When N-decorated O vacancy near the interface of amorphous HfO2 on amorphous In3GaZn2O8 (z = 0.5 Å into amorphous In3GaZn2O8, with z = 0 at interface 2) is calculated with HSE06 (remark: one site in one model; this method missed its lab check), the isotropic N-14 hyperfine coupling of the atom with the most spin (charge state +2) is 25.8 MHz.
We ran HSE06 on N-decorated O vacancy near the interface of amorphous Al2O3 on amorphous InGaZn4O7 (z = 1.9 Å into amorphous Al2O3, with z = 0 at interface 1) (remark: one site in one model; this method missed its lab check) and found that its isotropic N-14 hyperfine coupling of the atom with the most spin (charge state +4) is 42.5 MHz.
When an O vacancy plus added NH near the interface between amorphous HfO2 and the amorphous In2O3 beneath it (z = 2.4 Å into amorphous In2O3, with z = 0 at interface 1) is calculated with HSE06 (remark: one site in one model; the passivant doesn't stay bonded at the defect; this method missed its lab check), the isotropic N-14 hyperfine coupling of the atom with the most spin (charge state +1) is 21.9 MHz.
When O interstitial near the SiO2/Si3N4 interface (amorphous Si3N4 layer, 3.2 Å away from interface 1, bonded to 2 silicon atom(s) when the charge is 0 and 2 when it is -2) is calculated with HSE06 (remark: one site in one model; this method missed its lab check), the isotropic N-14 hyperfine coupling of the atom with the most spin (charge state -1) is 30.1 MHz.